{"formula": "chalcopyrite zinc germanium nitride", "xc": "GLLB-SC", "computed minimum direct gap minus fundamental gap from GLLB-SC [eV]": 0.00}
{"formula": "Hf2ZrO3N2", "sg": "Cmcm", "xc": "GLLB-SC", "computed minimum direct gap minus fundamental gap from GLLB-SC [eV]": 0.00}
{"formula": "RhSnSbO6", "sg": "P42nm", "xc": "GLLB-SC", "computed minimum direct gap minus fundamental gap from GLLB-SC [eV]": 0.00}
{"formula": "lithium niobite (LiNbO2)", "xc": "GLLB-SC", "computed minimum direct gap minus fundamental gap from GLLB-SC [eV]": 0.00}